Computed values

According to PBEsol, palladium diffusion along the Σ11 (113)[1-10] symmetric tilt grain boundary in face-centered cubic copper (remark: the same calculation in r2SCAN missed its lab check) has an energy of substitutional Pd above the most favourable Pd configuration there of 0.00 eV and an energy of substitutional Pd paired with an Cu-site vacancy, relative to the lowest-energy Pd state there of 1.02 eV.